Simulation summary

crystal; space group; theory; result
Ba3BiO6; R-3, No. 148; r²SCAN; "mean Bader basin volume (Ba) 24.8 Å³; mean Bader basin volume (Bi) 12.4 Å³; mean Bader basin volume (O) 16.3 Å³"
Ti8ON3; C2/m, No. 12; r²SCAN; "mean Bader basin volume (Ti) 12.9 Å³; mean Bader basin volume (O) 10.2 Å³; mean Bader basin volume (N) 11.3 Å³"
Ir3Te2Se4; C2/m, No. 12; r²SCAN; "mean Bader basin volume (Ir) 18.7 Å³; mean Bader basin volume (Te) 23.8 Å³; mean Bader basin volume (Se) 20.9 Å³"
Na3Ga3GeO8; R-3m; r²SCAN; "mean Bader basin volume (Na) 7.9 Å³; mean Bader basin volume (Ga) 7.2 Å³; mean Bader basin volume (Ge) 6.2 Å³; mean Bader basin volume (O) 13.8 Å³"
AgSbCl6; C2/m, No. 12; r2SCAN+rVV10; "mean Bader basin volume (Ag) 18.8 Å³; mean Bader basin volume (Sb) 12.5 Å³; mean Bader basin volume (Cl) 28.8 Å³"
Sc2InTe4; Cmcm, No. 63; r2SCAN+rVV10; "mean Bader basin volume (Sc) 11.8 Å³; mean Bader basin volume (In) 23.4 Å³; mean Bader basin volume (Te) 39.5 Å³"
Rb2MoF6; P-3m1, No. 164; r2SCAN+U; "mean Bader basin volume (Rb) 24.3 Å³; mean Bader basin volume (Mo) 10.2 Å³; mean Bader basin volume (F) 15.1 Å³"
GaGeAsSe; P3m1; r2SCAN+rVV10; "mean Bader basin volume (Ga) 16.3 Å³; mean Bader basin volume (Ge) 20.9 Å³; mean Bader basin volume (As) 29.0 Å³; mean Bader basin volume (Se) 31.6 Å³"
C15 CaPd2; -; r²SCAN; "mean Bader basin volume (Ca) 13.6 Å³; mean Bader basin volume (Pd) 21.4 Å³"
NbPd9Bi2; P4/mmm, No. 123; r²SCAN; "mean Bader basin volume (Nb) 12.6 Å³; mean Bader basin volume (Pd) 16.6 Å³; mean Bader basin volume (Bi) 19.6 Å³"
YMg11Zn; C2/m, No. 12; r²SCAN; "mean Bader basin volume (Y) 22.8 Å³; mean Bader basin volume (Mg) 14.8 Å³; mean Bader basin volume (Zn) 63.6 Å³"
CsCl-type GdAu; -; r²SCAN; "mean Bader basin volume (Gd) 18.0 Å³; mean Bader basin volume (Au) 29.4 Å³"
Ca3Ag2Al7; R-3m, No. 166; r²SCAN; "mean Bader basin volume (Ca) 14.5 Å³; mean Bader basin volume (Ag) 25.8 Å³; mean Bader basin volume (Al) 21.0 Å³"
Ag2Cr2RhS6; C2/m, No. 12; r²SCAN; "mean Bader basin volume (Ag) 26.6 Å³; mean Bader basin volume (Cr) 9.3 Å³; mean Bader basin volume (Rh) 13.4 Å³; mean Bader basin volume (S) 22.7 Å³"
La2Au2Ga; P4/mbm, No. 127; r²SCAN; "mean Bader basin volume (La) 22.5 Å³; mean Bader basin volume (Au) 28.1 Å³; mean Bader basin volume (Ga) 28.0 Å³"
Ba2ZnSi; Amm2, No. 38; r²SCAN; "mean Bader basin volume (Ba) 33.4 Å³; mean Bader basin volume (Zn) 31.0 Å³; mean Bader basin volume (Si) 37.7 Å³"
Rb2PbPu3O12; P-1, No. 2; r2SCAN+U; "mean Bader basin volume (Rb) 28.3 Å³; mean Bader basin volume (Pb) 20.7 Å³; mean Bader basin volume (Pu) 13.6 Å³; mean Bader basin volume (O) 15.6 Å³"
Sc2MgNi2; P4/mbm, No. 127; r²SCAN; "mean Bader basin volume (Sc) 11.8 Å³; mean Bader basin volume (Mg) 8.9 Å³; mean Bader basin volume (Ni) 26.4 Å³"
Ca2AgAu3Sn4; P-4m2, No. 115; r²SCAN; "mean Bader basin volume (Ca) 15.9 Å³; mean Bader basin volume (Ag) 22.4 Å³; mean Bader basin volume (Au) 29.2 Å³; mean Bader basin volume (Sn) 25.0 Å³"
C28H38Cl2Cu2N2P2PtS2; P-1; r2SCAN+rVV10; "mean Bader basin volume (S) 26.0 Å³; mean Bader basin volume (Cl) 31.3 Å³"
Au8In; I4/mmm, No. 139; r²SCAN; "mean Bader basin volume (Au) 18.3 Å³; mean Bader basin volume (In) 14.9 Å³"
MgPd2Au; P4/mmm, No. 123; r²SCAN; "mean Bader basin volume (Mg) 5.5 Å³; mean Bader basin volume (Pd) 18.6 Å³; mean Bader basin volume (Au) 20.6 Å³"
Ti2NbB6; P6/mmm, No. 191; r²SCAN; "mean Bader basin volume (Ti) 8.4 Å³; mean Bader basin volume (Nb) 11.3 Å³; mean Bader basin volume (B) 8.5 Å³"
Y2WIr3; P63/mmc, No. 194; r²SCAN; "mean Bader basin volume (Y) 14.0 Å³; mean Bader basin volume (W) 16.8 Å³; mean Bader basin volume (Ir) 21.6 Å³"